Computed values

1. tetragonal Ta3VW4 [P4/mmm]: r2SCAN volume 16.2 Å3/atom